Computed values

Formula  Case  Method  Remark  SD of the complete ESR hyperfine pattern from In, Ga and H (25-site average) [mT]  Second-moment width √M$_2$ of the whole EPR spectrum from In, Ga and H hyperfine couplings (lowest of 25 sites) [mT]  rms width of the whole ESR spectrum from In, Ga and H hyperfine splittings (largest of 25 sites) [mT]  1σ scatter over 25 sites in the square root of the second central moment of the full ESR spectrum from In, Ga and H hyperfine splittings [mT]
a-InGaO (In:Ga = 1:5)  O vacancy (charge +1)  LAK on r²SCAN geometries  not checked against measurements; a learned potential made the glass; such forms are almost never the stable ones; some sites may ionize in a larger cell; some sites aren't minima in HSE06  127.3  52.1  387.5  85.2